DFT results

Task: estimate the DFT (PBE) result for SnRbCsBr$_2$Cl$_4$ (No. 119) (+1.5% shear strain between [100] and [001]).
Answer: mean nearest-neighbour (NN) spacing 2.806 Å, shortest Cl nearest-neighbour distance 2.485 Å and maximum first-shell Cl–neighbour separation r$_{max}$ 2.485 Å

Q: What does PBE+D3(BJ) give for ordered Ti$_{0.5}$Zr$_{0.5}$S$_2$ (No. 187) (on the lattice of TiMoS4)?
A: The mean nearest-neighbour (NN) spacing is 2.448 Å and the Zr-site bond length averaged over the 6 nearest neighbours is 2.494 Å.

Q: What does rev-vdW-DF2 give for SnPbSSe (No. 6) (-3% biaxial strain in the (001) plane, other dimensions held)?
A: The mean nearest-neighbour (NN) spacing is 2.721 Å, the shortest Pb nearest-neighbour distance is 2.823 Å and the maximum first-shell Pb–neighbour separation r$_{max}$ is 3.529 Å.

Task: estimate the DFT (PBEsol) result for a sheet of BiSbSe$_3$ (+1.2% biaxial strain in its plane).
Answer: mean nearest-neighbour (NN) spacing 2.837 Å, z$_{max}$ − z$_{min}$ of the atomic positions 6.857 Å, shortest Bi nearest-neighbour distance 2.858 Å and maximum first-shell Bi–neighbour separation r$_{max}$ 3.036 Å

Q: What does DFT (PBEsol) give for Ga$_2$InAsSb$_2$ (No. 156) (+2.25% shear strain between [0001] and [1-100])?
A: The mean nearest-neighbour (NN) spacing is 2.614 Å, the shortest As nearest-neighbour distance is 2.580 Å and the maximum first-shell As–neighbour separation r$_{max}$ is 2.624 Å.

Task: estimate the PBE+D3(BJ) result for potassium hexachloroniobate(V) (No. 216) (+2.4% biaxial strain in the (001) plane, other dimensions held).
Answer: mean nearest-neighbour (NN) spacing 2.512 Å, shortest K nearest-neighbour distance 3.511 Å and maximum first-shell K–neighbour separation r$_{max}$ 3.554 Å

Task: estimate the PBE+D3(BJ) result for ordered W$_{0.5}$Mo$_{0.5}$S$_2$ (No. 187) (+3.6% shear strain between [1-100] and [0001]).
Answer: mean nearest-neighbour (NN) spacing 2.401 Å, shortest W nearest-neighbour distance 2.405 Å and maximum first-shell W–neighbour separation r$_{max}$ 2.409 Å

Q: What does DFT (PBEsol) give for SnSeN$_2$S (No. 119) (+2% uniaxial strain along [110], other dimensions held)?
A: The mean nearest-neighbour (NN) spacing is 2.112 Å, the shortest S nearest-neighbour distance is 2.515 Å and the maximum first-shell S–neighbour separation r$_{max}$ is 2.565 Å.

Q: What does DFT (PBE) give for PZT 50/50 (No. 99) (+2.25% uniaxial strain along [110], other dimensions held)?
A: The mean nearest-neighbour (NN) spacing is 2.049 Å, the shortest Zr nearest-neighbour distance is 1.962 Å and the maximum first-shell Zr–neighbour separation r$_{max}$ is 2.142 Å.

Q: What does DFT (PBE) give for NbRuO$_4$ (No. 65) (+4.5% shear strain between [100] and [001])?
A: The mean nearest-neighbour (NN) spacing is 2.011 Å, the shortest Nb nearest-neighbour distance is 2.007 Å and the maximum first-shell Nb–neighbour separation r$_{max}$ is 2.017 Å.

Task: estimate the DFT (PBEsol) result for SnZnO2 (P3m1).
Answer: mean nearest-neighbour (NN) spacing 2.062 Å, a-axis lattice constant 3.296 Å, c 18.90 Å and Sn-site bond length averaged over the 4 nearest neighbours 2.336 Å

Q: What does DFT-LDA give for a sheet of InB2N3 (+1.5% uniaxial strain in its plane, at right angles to a shortest lattice vector)?
A: The mean nearest-neighbour (NN) spacing is 1.555 Å, the z$_{max}$ − z$_{min}$ of the atomic positions is 0.000 Å, the shortest In nearest-neighbour distance is 2.010 Å, the maximum first-shell In–neighbour separation r$_{max}$ is 2.012 Å and the in-plane lateral strain is -0.611 %.

Q: What does r2SCAN meta-GGA give for Zn3S2Se (I-4m2) (-1.5% biaxial strain in the (001) plane, other dimensions held)?
A: The mean nearest-neighbour (NN) spacing is 2.335 Å, the shortest Zn nearest-neighbour distance is 2.321 Å and the maximum first-shell Zn–neighbour separation r$_{max}$ is 2.407 Å.

Task: estimate the DFT (PBE) result for a sheet of MoTa$_4$S$_{10}$ (+1.6% biaxial strain in its plane).
Answer: mean nearest-neighbour (NN) spacing 2.471 Å, z$_{max}$ − z$_{min}$ of the atomic positions 3.127 Å, shortest S nearest-neighbour distance 2.438 Å and maximum first-shell S–neighbour separation r$_{max}$ 2.514 Å

Q: What does DFT (PBE) give for LuY$_2$LaO$_6$ (No. 8) (+1.5% biaxial strain in the (100) plane, other dimensions held)?
A: The mean nearest-neighbour (NN) spacing is 2.257 Å, the shortest O nearest-neighbour distance is 2.200 Å and the maximum first-shell O–neighbour separation r$_{max}$ is 2.596 Å.

Q: What does DFT (PBEsol) give for ordered In$_{0.5}$Ga$_{0.5}$N (No. 156) (on the lattice of InAlN2)?
A: The mean nearest-neighbour (NN) spacing is 1.970 Å and the Ga-site bond length averaged over the 4 nearest neighbours is 1.972 Å.

Q: What does DFT (PBE) give for PTO (No. 38) (-3% biaxial strain in the (100) plane, other dimensions held)?
A: The mean nearest-neighbour (NN) spacing is 1.997 Å, the shortest Pb nearest-neighbour distance is 2.482 Å and the maximum first-shell Pb–neighbour separation r$_{max}$ is 2.622 Å.

Q: What does DFT (PBEsol) give for Re$_3$LaSi$_2$ (No. 191) (+3% biaxial strain in the (0001) plane, other dimensions held)?
A: The mean nearest-neighbour (NN) spacing is 2.681 Å, the shortest Si nearest-neighbour distance is 2.571 Å and the maximum first-shell Si–neighbour separation r$_{max}$ is 2.571 Å.

Q: What does r2SCAN meta-GGA give for ordered Sn$_{0.5}$Ge$_{0.25}$Si$_{0.25}$ (No. 115) (+1% uniaxial strain along [110], other dimensions held)?
A: The mean nearest-neighbour (NN) spacing is 2.629 Å, the shortest Si nearest-neighbour distance is 2.621 Å and the maximum first-shell Si–neighbour separation r$_{max}$ is 2.621 Å.

Task: estimate the DFT (PBEsol) result for CuCr2Se4 (Fd-3m) (+1.6% uniaxial strain along [001], other dimensions held).
Answer: mean nearest-neighbour (NN) spacing 2.397 Å, shortest Cu nearest-neighbour distance 2.360 Å and maximum first-shell Cu–neighbour separation r$_{max}$ 2.360 Å

Task: estimate the DFT (PBE) result for ScAlN2 (P3m1) (on the lattice of ScGaN2).
Answer: mean nearest-neighbour (NN) spacing 1.995 Å and Al-site bond length averaged over the 4 nearest neighbours 1.995 Å

Q: What does DFT (PBEsol) give for AuCuAl4 (Cccm) (+2.4% uniaxial strain along [100], other dimensions held)?
A: The mean nearest-neighbour (NN) spacing is 2.613 Å, the shortest Cu nearest-neighbour distance is 2.578 Å and the maximum first-shell Cu–neighbour separation r$_{max}$ is 2.664 Å.

Task: estimate the DFT (PBEsol) result for a sheet of TiMoSe3Te (on the lattice of WMoSe3Te).
Answer: mean nearest-neighbour (NN) spacing 2.543 Å, z$_{max}$ − z$_{min}$ of the atomic positions 3.571 Å and Ti-site bond length averaged over the 6 nearest neighbours 2.560 Å

Task: estimate the rev-vdW-DF2 result for Ge$_2$SbGaTe$_5$ (No. 156) (+1% biaxial strain in the (0001) plane, other dimensions held).
Answer: mean nearest-neighbour (NN) spacing 2.943 Å, shortest Ge nearest-neighbour distance 2.950 Å and maximum first-shell Ge–neighbour separation r$_{max}$ 3.019 Å

Task: estimate the DFT-LDA result for Nb$_8$C$_5$N (No. 65) (-1.5% biaxial strain in the (010) plane, other dimensions held).
Answer: mean nearest-neighbour (NN) spacing 2.124 Å, shortest N nearest-neighbour distance 2.093 Å and maximum first-shell N–neighbour separation r$_{max}$ 2.149 Å

Task: estimate the r²SCAN+D3(BJ) result for Mo$_3$WSe$_3$Te$_5$ (No. 6) (+3% biaxial strain in the (001) plane, other dimensions held).
Answer: mean nearest-neighbour (NN) spacing 2.676 Å, shortest Mo nearest-neighbour distance 2.630 Å and maximum first-shell Mo–neighbour separation r$_{max}$ 2.993 Å

Q: What does DFT (PBE) give for a sheet of GaBiMnTe$_4$ (on the lattice of MnBiInTe4)?
A: The mean nearest-neighbour (NN) spacing is 2.900 Å, the z$_{max}$ − z$_{min}$ of the atomic positions is 10.47 Å and the Ga-site bond length averaged over the 6 nearest neighbours is 3.039 Å.

Q: What does rev-vdW-DF2 give for ordered W$_{0.5}$Mo$_{0.5}$O$_3$ (No. 6) (+2.25% shear strain between [100] and [010])?
A: The mean nearest-neighbour (NN) spacing is 1.787 Å, the shortest W nearest-neighbour distance is 1.713 Å and the maximum first-shell W–neighbour separation r$_{max}$ is 2.037 Å.

Q: What does DFT (PBE) give for Hf2TiMoN4 (R3m) (+2.25% biaxial strain in the (11-20) plane, other dimensions held)?
A: The mean nearest-neighbour (NN) spacing is 2.215 Å, the shortest Mo nearest-neighbour distance is 2.217 Å and the maximum first-shell Mo–neighbour separation r$_{max}$ is 2.286 Å.

Q: What does DFT (PBEsol) give for CdNaHBr$_2$ (No. 47) (on the lattice of NaZnHBr2)?
A: The mean nearest-neighbour (NN) spacing is 2.427 Å and the Cd-site bond length averaged over the 2 nearest neighbours is 1.756 Å.

Q: What does PBE+D3(BJ) give for ScAgOSe (No. 25) (on the lattice of AgAlOSe)?
A: The mean nearest-neighbour (NN) spacing is 2.266 Å and the Sc-site bond length averaged over the 2 nearest neighbours is 1.864 Å.

Q: What does DFT (PBEsol) give for cubic RbCdF3 (Pm-3m) (+2.25% shear strain between [001] and [110])?
A: The mean nearest-neighbour (NN) spacing is 2.389 Å, the shortest Rb nearest-neighbour distance is 3.102 Å and the maximum first-shell Rb–neighbour separation r$_{max}$ is 3.152 Å.